Formula  Symmetry  Functional  E_f [eV per atom]
Pb7CdBa2  P-4m2  r²SCAN  -0.35